At the HSE06 on r2SCAN geometries level, an O atom (bonded to 3 In and 1 Ga; 3.52 Å from the defect) at an O vacancy (charge 0; the missing O was bonded to 4 In; nearest metals In at 2.0 Å, In at 2.1 Å, In at 2.5 Å, In at 2.5 Å and Ga at 3.5 Å) in amorphous InGaZnO4 of low density (5.53 g/cm³) (remark: such values missed their lab check; a learned potential made the glass) shows a C_Q(¹⁷O) of -1.97 MHz.